The etch step *HfBr3 + HBr(g) → *HfBr3-Br + H (on 1 O) (HBr splitting its H-Br bond; once the site has reacted with 3 HBr) on bare amorphous HfO2 (1.19 nm² cell) was studied in r2SCAN+rVV10 (remark: a surface atom is also pulled from its site; one patch of a glass that a learned potential made; other bonds change too; the product isn't quite the equation's), where its change in zero-point energy from the separated reactants to the product equals 0.13 eV.
Within r2SCAN+rVV10, the reaction BCl3(g) → BCl2* + Cl* (dissociative adsorption; the two halves go to neighbouring atoms of two dimers in one row) at whichever two nearby dimer atoms give the lowest path (bare Si and bare Si) on clean Si(001)-(2×1) surface (cell cross-section 2.36 nm² parallel to the surface) (remark: a state with two lone dangling bonds may have a lower, spin-polarized form) is found to have a zero-point correction to ΔE_rxn, from the separated reactants to the product of 0.04 eV.
The reaction Cl* + H* → HCl(g) (recombinative desorption) at the two atoms of one dimer (Si-Cl and Ge-H) on Si(001) 2×1 surface without co-adsorbates (cell cross-section 2.36 nm² parallel to the surface) was studied in r2SCAN+rVV10, where its difference in zero-point energy between the separated products and the reactant state (products minus reactant) equals -0.07 eV.
Within r2SCAN+rVV10, the reaction Cl* + H* → HCl(g) (recombinative desorption) at neighbouring atoms of two dimers in one row (Si-Cl and Si-H) on otherwise H-covered Si(001)-2×1, with one C atom as the first atom's partner in its dimer (2.36 nm² cell) (remark: a state with two lone dangling bonds may have a lower, spin-polarized form) is found to have a difference in zero-point energy between the separated products and the reactant state (products minus reactant) of -0.08 eV.
Within r2SCAN+rVV10, the reaction Zr-O + HCl → Zr-Cl + H-O of one molecule with one Zr-O bond in ZrO₂ in the amorphous state (for one representative 2.18 Å Zr–O bond, attacked Zr coordinated by 7 O, leaving O by 3 Zr, at 102° and 103° to the breaking bond) (remark: a learned potential made the glass; other bonds change too; the molecule splits at another bond first; the attacked bond doesn't fully break) is found to have a ZPE-corrected minus uncorrected reaction energy (both measured from the free gas and the empty glass) of 0.16 eV.
The reaction MoCl4* → MoCl3* + Cl* (further dissociation; following MoCl5 → MoCl4* + Cl*; the grafted Mo is bonded to four Mo of the surface) on bare Mo(110) surface (cell cross-section 1.12 nm² parallel to the surface) was studied in r2SCAN+rVV10 (remark: other bonds change too), where its zero-point energy correction to the reaction energy equals 0.01 eV.
Within r2SCAN+rVV10, the reaction Ga(CH3)3(g) → Ga(CH3)2* + CH3* (dissociative adsorption; the two halves go to the two atoms of one dimer) at whichever two nearby dimer atoms give the lowest path (bare Ge and bare Ge) on clean Ge(001)-(2×1) surface (cell cross-section 2.56 nm² parallel to the surface) is found to have a zero-point correction to ΔE_rxn, from the separated reactants to the product of 0.07 eV.
Within r2SCAN+rVV10, the reaction Al-O + CH3OH → Al-OCH3 + H-O of one molecule with one Al-O bond in Al₂O₃ in the amorphous state (breaking one 2.08 Å bond, chosen for its low saddle-point energy, between an attacked Al with 5 O ligands and a leaving O linking 3 Al at 88° and 125° to the bond) (remark: a learned potential made the glass; other bonds change too; the attacked bond doesn't fully break) is found to have a ZPE-corrected minus uncorrected reaction energy (both measured from the free gas and the empty glass) of 0.14 eV.
Within r2SCAN+rVV10, the reaction O-Hf(NEtMe)3* + N2H4 → O-Hf(NEtMe)2(NHNH2)* + HNEtMe (co-reactant's ligand exchange; following O-H* + Hf(NEtMe)4 → O-Hf(NEtMe)3* + HNEtMe; the grafted Hf is bonded to one O and one OH of the surface) on SiO₂(101) surface (α-cristobalite) bearing 4.9 OH/nm² as single silanols (cell cross-section 1.63 nm² parallel to the surface) (remark: other bonds change too) is found to have a zero-point vibrational energy (ZPVE) correction to the reaction energy between separated reactants and separated products of 0.09 eV.
Within r2SCAN+rVV10, the reaction In(CH3)3(g) → In(CH3)2* + CH3* (dissociative adsorption; In(CH3)2 goes to the N rest atom and CH3 to the Al adatom) at an adatom and the nearest rest atom (bare Al and bare N) on bare AlN(0001̄)-2×2 surface with Al adatoms (cell cross-section 1.00 nm² parallel to the surface) (remark: other bonds change too) is found to have a zero-point correction to ΔE_rxn, from the separated reactants to the product of 0.01 eV.
Within r2SCAN+rVV10, the etch step XeF2(g) → 2 F (each on 1 Ti) + Xe (on 1 Ti) (XeF2 breaking its Xe-F bond) on adsorbate-free TiC(100) (simulation cell with a 1.21 nm² cross-section parallel to the surface) is found to have a change in zero-point energy from the separated reactants to the product of 0.01 eV.